Task: estimate the r2SCAN meta-GGA result for Ta2Se in P4/nmm.
Answer: electronic DOS in a window of about ±0.4 eV centered on the Fermi energy 0.550 states/eV per atom

Q: What does optPBE-vdW give for a neutral Al-on-Au antisite (site 2 of 3) in Ba4Au3Al in Pmm2 (32-atom cell)?
A: The electronic DOS in a window of about ±0.4 eV centered on the Fermi energy is 0.840 states/eV per atom.

Q: What does r2SCAN+D3(BJ) give for TaW2MoS8 in Cm?
A: The electronic DOS in a window of about ±0.4 eV centered on the Fermi energy is 0.238 states/eV per atom.

Task: estimate the v2-sregTM result for Mg2Ni3In3 in P6_3/mcm.
Answer: electronic DOS in a window of about ±0.4 eV centered on the Fermi energy 0.385 states/eV per atom

Q: What does r2SCAN meta-GGA give for Co substituting for Rh (site 2 of 3) in Ca2RuRh3Si4 in P-4m2 (1 in 12)?
A: The electronic DOS in a window of about ±0.4 eV centered on the Fermi energy is 0.376 states/eV per atom.

Task: estimate the DFT-LDA result for P substituting for C (site 3 of 8) in TaNbC2 in R3m (4.17% P).
Answer: electronic DOS in a window of about ±0.4 eV centered on the Fermi energy 0.348 states/eV per atom

Q: What does HSE06 hybrid DFT give for Sc2Pt4AlSi3 in P-4m2?
A: The electronic DOS in a window of about ±0.4 eV centered on the Fermi energy is 0.387 states/eV per atom.

Q: What does HSE06 hybrid DFT give for PdAu3Sn6 in P2_1/c?
A: The electronic DOS in a window of about ±0.4 eV centered on the Fermi energy is 0.315 states/eV per atom.

Q: What does DFT (PBEsol) give for Cu-site Li (next to 8 Cu and 4 Ni) in NiCu3 in P4/mmm (1-in-24 replacement)?
A: The electronic DOS in a window of about ±0.4 eV centered on the Fermi energy is 0.750 states/eV per atom.

Q: What does optPBE-vdW give for TaNb2WO8 in Imm2?
A: The electronic DOS in a window of about ±0.4 eV centered on the Fermi energy is 0.429 states/eV per atom.

Task: estimate the r2SCAN+rVV10 result for WTi8CrC10 in C2/m.
Answer: electronic DOS in a window of about ±0.4 eV centered on the Fermi energy 0.221 states/eV per atom, degree of spin polarisation around EF 9.70 % and maximum atom-resolved spin moment 2.129 μB

Task: estimate the HSE06 hybrid DFT result for O-site F (next to 2 Cu) in Ca2CuO3 (dicalcium cuprate) in Immm (1-in-15 replacement) (remark: doubtful: the average over energy may be far from the value at the Fermi level itself, and can even change the other way).
Answer: electronic DOS in a window of about ±0.4 eV centered on the Fermi energy 0.062 states/eV per atom

Q: What does optB88-vdW give for Ru3NiAl4 in Pmmm?
A: The electronic DOS in a window of about ±0.4 eV centered on the Fermi energy is 0.547 states/eV per atom.

Task: estimate the HSE06 hybrid DFT result for a neutral Os-on-Cl antisite in a sheet of OsO2Cl2 (simulation box of 20 atoms).
Answer: electronic DOS in a window of about ±0.4 eV centered on the Fermi energy 0.360 states/eV per atom

Q: What does DFT (PBEsol) give for a neutral vacant Sc site in Sc2CS in R-3m (simulation box of 28 atoms)?
A: The electronic DOS in a window of about ±0.4 eV centered on the Fermi energy is 0.399 states/eV per atom.

Q: What does HSE06 hybrid DFT give for BaCaAu2 in P4/mmm?
A: The electronic DOS in a window of about ±0.4 eV centered on the Fermi energy is 0.585 states/eV per atom.